Calculated properties

Formula  Case  Method  Remark  Thermochemical threshold E<sub>th</sub>(0 K) [eV]
gas-phase ion-pair formation e⁻ + SiH3Me → SiH3⁺ + CH3⁻ + e⁻  -  B2GP-PLYP-D3(BJ)//ωB97X-D3(BJ)  not checked against measurements  11.74
gas-phase dissociative attachment (e + ZrCl<sub>4</sub>(OH<sub>2</sub>) → H<sub>2</sub>O + ZrCl<sub>4</sub>⁻)  -  ωB97M-V//ωB97X-D3(BJ)  not checked against measurements  -1.05
dissociative electron capture by gaseous AsOF<sub>2</sub> to give AsF<sub>2</sub> + O⁻  -  r²SCAN-D4//ωB97X-D3(BJ)  not checked against measurements  2.12
the gas-phase dissociative ionization e⁻ + HfCl4(NH3) → HfCl4⁺ + NH3 + 2 e⁻  -  ωB97M-V//ωB97X-D3(BJ)  not checked against measurements  12.40
gas-phase dissociative ionization e⁻ + HNsBu2 → CH3CH2CH(CH3)NHC(CH3)CH2CH3 + H⁺ + 2 e⁻  parent molecule: di-sec-butylamine  PBE0-D3(BJ)//ωB97X-D3(BJ)  -  17.25
dissociative electron capture by gaseous CF<sub>3</sub>I to give CF<sub>2</sub>I + F⁻  -  B2GP-PLYP-D3(BJ)//ωB97X-D3(BJ)  not checked against measurements  1.66
the gas-phase dissociative ionization e⁻ + Si(OH)2(OMe) → Si(OH)2⁺ + OCH3 + 2 e⁻  -  PBE0-D3(BJ)//ωB97X-D3(BJ)  not checked against measurements  11.75
gas-phase dipolar dissociation e⁻ + Rh(SiH<sub>3</sub>)(CO)<sub>3</sub> → Rh(CO)<sub>3</sub>⁻ + SiH<sub>3</sub>⁺ + e⁻  -  B2GP-PLYP-D3(BJ)//ωB97X-D3(BJ)  not checked against measurements  8.27
gas-phase electron-impact dissociative ionization e + TeOF → TeF⁺ + O + 2e  -  PBE0-D3(BJ)//ωB97X-D3(BJ)  not checked against measurements  13.00
the gas-phase dissociative ionization e⁻ + Mo(CO)5(PF3) → Mo(CO)5 + PF3⁺ + 2 e⁻  -  B2GP-PLYP-D3(BJ)//ωB97X-D3(BJ)  not checked against measurements  13.03
gas-phase electron-impact dissociative ionization e + TaCl<sub>5</sub>(NH<sub>3</sub>) → TaCl<sub>5</sub>⁺ + NH<sub>3</sub> + 2e  -  ωB97M-V//ωB97X-D3(BJ)  not checked against measurements  11.51
the gas-phase dissociative ionization e⁻ + Te(NCO)2 → Te(NCO) + NCO⁺ + 2 e⁻  -  PBE0-D3(BJ)//ωB97X-D3(BJ)  not checked against measurements  14.22
the gas-phase dissociative ionization e⁻ + In(allyl)Me2 → InMe2⁺ + allyl + 2 e⁻  -  ωB97M-V//ωB97X-D3(BJ)  not checked against measurements  7.91
electron-induced heterolytic cleavage Hf(CF<sub>3</sub>)Cl<sub>3</sub> → Hf(CF<sub>3</sub>)Cl<sub>2</sub>⁺ + Cl⁻ with isomerization of the cation in the gas phase  -  PBE0-D3(BJ)//ωB97X-D3(BJ)  not checked against measurements  7.60
gas-phase dissociative electron attachment e⁻ + MoCl4(NMe2) → MoCl4 + NMe2⁻  -  r²SCAN-D4//ωB97X-D3(BJ)  not checked against measurements  1.39
the gas-phase ion-pair formation e⁻ + Ta(NtBu)Br2 → TaBr2⁻ + NtBu⁺ (rearranged) + e⁻  -  ωB97M-V//ωB97X-D3(BJ)  not checked against measurements; a ground state's spin is unsure  10.28
gas-phase ion-pair formation e⁻ + IrCp(C2H4) → Ir(C2H4)⁺ + Cp⁻ + e⁻  -  B2GP-PLYP-D3(BJ)//ωB97X-D3(BJ)  not checked against measurements  9.86
gas-phase dissociative ionization e⁻ + Cu(acac)(PF3) → Cu(PF3) + acac⁺ (rearranged) + 2 e⁻  acac: acetylacetonato  B2GP-PLYP-D3(BJ)//ωB97X-D3(BJ)  not checked against measurements  13.09
gas-phase dissociative electron attachment e⁻ + HfCl3(OMe) → HfCl2(OMe)⁻ + Cl  -  r²SCAN-D4//ωB97X-D3(BJ)  not checked against measurements  4.54
gas-phase reaction of Bi(SH) with a free electron to produce Bi and the SH⁻ anion  -  r²SCAN-D4//ωB97X-D3(BJ)  not checked against measurements  0.10
the gas-phase dissociative electron attachment e⁻ + Mo(CO)5(PF3) → Mo(CO)5 + PF3⁻  -  r²SCAN-D4//ωB97X-D3(BJ)  not checked against measurements  1.76
gas-phase dissociative ionization e⁻ + TaMeCl → TaCl + CH3⁺ + 2 e⁻  -  B2GP-PLYP-D3(BJ)//ωB97X-D3(BJ)  not checked against measurements; includes a large, rough spin-orbit shift; a ground state's spin is unsure; spin-contaminated  12.78
gas-phase ion-pair formation e⁻ + Ta(NtBu)(NH2)2 → Ta(NH2)2⁻ + NtBu⁺ (rearranged) + e⁻  -  ωB97M-V//ωB97X-D3(BJ)  not checked against measurements  11.66
gas-phase dipolar dissociation e⁻ + IrF<sub>2</sub>(NH<sub>2</sub>) → IrF<sub>2</sub>⁻ + NH<sub>2</sub>⁺ + e⁻  -  B2GP-PLYP-D3(BJ)//ωB97X-D3(BJ)  not checked against measurements  11.11